Calculated properties

[DFT-HSE06] ordered Sb2Se0.75S2.25 (P-1): hole Fermi surface complexity factor (HSE06) = 2.5, m_h* in the lightest direction (HSE06) = 0.71 m_0, m_h* in the heaviest direction (HSE06) = 2.73 m_0, HSE06 minimum direct VB1–VB2 splitting near the VBM = 0.03 eV, assured HSE06 complexity factor for holes = 2.1, assured valence-band density of states effective mass at the HSE06 level = 1.59 m_0
[DFT-HSE06] Rb4BeP2 (R-3m): hole Fermi surface complexity factor (HSE06) = 2.9, m_h* in the lightest direction (HSE06) = 2.28 m_0, m_h* in the heaviest direction (HSE06) = 3.37 m_0, HSE06 minimum direct VB1–VB2 splitting near the VBM = 0.18 eV, assured HSE06 complexity factor for holes = 2.9, assured valence-band density of states effective mass at the HSE06 level = 5.19 m_0
[DFT-HSE06] ordered Sb2Te1.5Se1.5 (Cm): hole Fermi surface complexity factor (HSE06) = 2.7, m_h* in the lightest direction (HSE06) = 0.10 m_0, m_h* in the heaviest direction (HSE06) = 0.35 m_0, HSE06 minimum direct VB1–VB2 splitting near the VBM = 0.62 eV, assured HSE06 complexity factor for holes = 2.7, assured valence-band density of states effective mass at the HSE06 level = 0.28 m_0
[DFT-HSE06] BeCdGe2P4 (I-4): hole Fermi surface complexity factor (HSE06) = 1.2, m_h* in the lightest direction (HSE06) = 0.41 m_0, m_h* in the heaviest direction (HSE06) = 0.45 m_0, HSE06 minimum direct VB1–VB2 splitting near the VBM = 0.06 eV, assured HSE06 complexity factor for holes = 1.2, assured valence-band density of states effective mass at the HSE06 level = 0.49 m_0
[DFT-HSE06] InAlS3 (P61): hole Fermi surface complexity factor (HSE06) = 4.3, m_h* in the lightest direction (HSE06) = 1.29 m_0, m_h* in the heaviest direction (HSE06) = 5.76 m_0, HSE06 minimum direct VB1–VB2 splitting near the VBM = 0.01 eV, assured HSE06 complexity factor for holes = 4.3, assured valence-band density of states effective mass at the HSE06 level = 7.04 m_0
[DFT-HSE06] chalcopyrite CuGaS2: hole Fermi surface complexity factor (HSE06) = 1.1, m_h* in the lightest direction (HSE06) = 0.67 m_0, m_h* in the heaviest direction (HSE06) = 0.92 m_0, HSE06 minimum direct VB1–VB2 splitting near the VBM = 0.05 eV, assured HSE06 complexity factor for holes = 1.1, assured valence-band density of states effective mass at the HSE06 level = 0.85 m_0
[DFT-HSE06] erniggliite (Tl2SnAs2S6): hole Fermi surface complexity factor (HSE06) = 5.5, m_h* in the lightest direction (HSE06) = 0.57 m_0, m_h* in the heaviest direction (HSE06) = 1.40 m_0, HSE06 minimum direct VB1–VB2 splitting near the VBM = 0.00 eV, assured HSE06 complexity factor for holes = 4.8, assured valence-band density of states effective mass at the HSE06 level = 2.39 m_0
[DFT-HSE06] monoclinic Li2TiO3: hole Fermi surface complexity factor (HSE06) = 5.6, m_h* in the lightest direction (HSE06) = 1.09 m_0, m_h* in the heaviest direction (HSE06) = 2.83 m_0, HSE06 minimum direct VB1–VB2 splitting near the VBM = 0.00 eV, assured HSE06 complexity factor for holes = 4.0, assured valence-band density of states effective mass at the HSE06 level = 4.23 m_0
[DFT-HSE06] LiGaS2 (Pna2_1): hole Fermi surface complexity factor (HSE06) = 1.1, m_h* in the lightest direction (HSE06) = 0.60 m_0, m_h* in the heaviest direction (HSE06) = 1.78 m_0, HSE06 minimum direct VB1–VB2 splitting near the VBM = 0.07 eV, assured HSE06 complexity factor for holes = 1.1, assured valence-band density of states effective mass at the HSE06 level = 1.17 m_0
[DFT-HSE06] AgAl3As2Te2 (P-4m2): hole Fermi surface complexity factor (HSE06) = 2.3, m_h* in the lightest direction (HSE06) = 0.47 m_0, m_h* in the heaviest direction (HSE06) = 3.26 m_0, HSE06 minimum direct VB1–VB2 splitting near the VBM = 0.13 eV, assured HSE06 complexity factor for holes = 0.9, assured valence-band density of states effective mass at the HSE06 level = 0.55 m_0
[DFT-HSE06] CaBe2P2 (P-3m1): hole Fermi surface complexity factor (HSE06) = 1.2, m_h* in the lightest direction (HSE06) = 0.33 m_0, m_h* in the heaviest direction (HSE06) = 0.63 m_0, HSE06 minimum direct VB1–VB2 splitting near the VBM = 0.04 eV, assured HSE06 complexity factor for holes = 1.2, assured valence-band density of states effective mass at the HSE06 level = 0.44 m_0
[DFT-HSE06] α-SnS: hole Fermi surface complexity factor (HSE06) = 3.1, m_h* in the lightest direction (HSE06) = 0.31 m_0, m_h* in the heaviest direction (HSE06) = 3.10 m_0, HSE06 minimum direct VB1–VB2 splitting near the VBM = 0.00 eV, assured HSE06 complexity factor for holes = 3.1, assured valence-band density of states effective mass at the HSE06 level = 1.02 m_0
[DFT-HSE06] NaYS2 (R-3m): hole Fermi surface complexity factor (HSE06) = 1.1, m_h* in the lightest direction (HSE06) = 0.96 m_0, m_h* in the heaviest direction (HSE06) = 2.16 m_0, HSE06 minimum direct VB1–VB2 splitting near the VBM = 0.05 eV, assured HSE06 complexity factor for holes = 1.1, assured valence-band density of states effective mass at the HSE06 level = 1.26 m_0
[DFT-HSE06] ottemannite Sn2S3 (Pnma): hole Fermi surface complexity factor (HSE06) = 2.4, m_h* in the lightest direction (HSE06) = 0.48 m_0, m_h* in the heaviest direction (HSE06) = 2.35 m_0, HSE06 minimum direct VB1–VB2 splitting near the VBM = 0.00 eV, assured HSE06 complexity factor for holes = 2.4, assured valence-band density of states effective mass at the HSE06 level = 1.48 m_0
[DFT-HSE06] Ag2MgSnS4 (P-42m): hole Fermi surface complexity factor (HSE06) = 1.5, m_h* in the lightest direction (HSE06) = 1.10 m_0, m_h* in the heaviest direction (HSE06) = 1.26 m_0, HSE06 minimum direct VB1–VB2 splitting near the VBM = 0.03 eV, assured HSE06 complexity factor for holes = 1.5, assured valence-band density of states effective mass at the HSE06 level = 1.58 m_0
[DFT-HSE06] pyrite-type RuS2 (Pa-3): hole Fermi surface complexity factor (HSE06) = 7.8, m_h* in the lightest direction (HSE06) = 2.34 m_0, m_h* in the heaviest direction (HSE06) = 2.34 m_0, HSE06 minimum direct VB1–VB2 splitting near the VBM = 0.00 eV, assured HSE06 complexity factor for holes = 4.6, assured valence-band density of states effective mass at the HSE06 level = 6.38 m_0
[DFT-HSE06] Al2GeS (I-42d): hole Fermi surface complexity factor (HSE06) = 4.2, m_h* in the lightest direction (HSE06) = 0.64 m_0, m_h* in the heaviest direction (HSE06) = 0.72 m_0, HSE06 minimum direct VB1–VB2 splitting near the VBM = 0.02 eV, assured HSE06 complexity factor for holes = 4.2, assured valence-band density of states effective mass at the HSE06 level = 1.60 m_0
[DFT-HSE06] GeP2S6 (R3): hole Fermi surface complexity factor (HSE06) = 10.0, m_h* in the lightest direction (HSE06) = 1.42 m_0, m_h* in the heaviest direction (HSE06) = 4.41 m_0, HSE06 minimum direct VB1–VB2 splitting near the VBM = 0.02 eV, assured HSE06 complexity factor for holes = 7.2, assured valence-band density of states effective mass at the HSE06 level = 6.63 m_0
[DFT-HSE06] AgCdInS3 (Cm): hole Fermi surface complexity factor (HSE06) = 6.5, m_h* in the lightest direction (HSE06) = 0.31 m_0, HSE06 minimum direct VB1–VB2 splitting near the VBM = 0.34 eV, assured HSE06 complexity factor for holes = 4.9, assured valence-band density of states effective mass at the HSE06 level = 2.03 m_0
[DFT-HSE06] Ga2SiS (I-42d): hole Fermi surface complexity factor (HSE06) = 5.5, m_h* in the lightest direction (HSE06) = 0.75 m_0, m_h* in the heaviest direction (HSE06) = 0.82 m_0, HSE06 minimum direct VB1–VB2 splitting near the VBM = 0.02 eV, assured HSE06 complexity factor for holes = 2.9, assured valence-band density of states effective mass at the HSE06 level = 1.93 m_0
[DFT-HSE06] Ba2AuTaO6 (P2_1/m): hole Fermi surface complexity factor (HSE06) = 3.3, m_h* in the lightest direction (HSE06) = 0.83 m_0, m_h* in the heaviest direction (HSE06) = 7.75 m_0, HSE06 minimum direct VB1–VB2 splitting near the VBM = 0.00 eV, assured HSE06 complexity factor for holes = 1.8, assured valence-band density of states effective mass at the HSE06 level = 2.39 m_0
[DFT-HSE06] Pb2ZrTiO6 (P4mm): hole Fermi surface complexity factor (HSE06) = 2.0, m_h* in the lightest direction (HSE06) = 0.49 m_0, m_h* in the heaviest direction (HSE06) = 1.10 m_0, HSE06 minimum direct VB1–VB2 splitting near the VBM = 0.01 eV, assured HSE06 complexity factor for holes = 2.0, assured valence-band density of states effective mass at the HSE06 level = 0.97 m_0
[DFT-HSE06] SnS2 (Fd-3m): hole Fermi surface complexity factor (HSE06) = 23.5, m_h* in the lightest direction (HSE06) = 0.82 m_0, m_h* in the heaviest direction (HSE06) = 0.82 m_0, HSE06 minimum direct VB1–VB2 splitting near the VBM = 0.08 eV, assured HSE06 complexity factor for holes = 23.5, assured valence-band density of states effective mass at the HSE06 level = 6.74 m_0
[DFT-HSE06] Sr3CdO4 (Pm-3m): hole Fermi surface complexity factor (HSE06) = 5.7, m_h* in the lightest direction (HSE06) = 0.92 m_0, m_h* in the heaviest direction (HSE06) = 0.92 m_0, HSE06 minimum direct VB1–VB2 splitting near the VBM = 0.00 eV, assured HSE06 complexity factor for holes = 5.7, assured valence-band density of states effective mass at the HSE06 level = 2.95 m_0
[DFT-HSE06] olivine-type Ca2GeS4: hole Fermi surface complexity factor (HSE06) = 1.3, m_h* in the lightest direction (HSE06) = 1.16 m_0, m_h* in the heaviest direction (HSE06) = 3.48 m_0, HSE06 minimum direct VB1–VB2 splitting near the VBM = 0.00 eV, assured HSE06 complexity factor for holes = 0.9, assured valence-band density of states effective mass at the HSE06 level = 1.65 m_0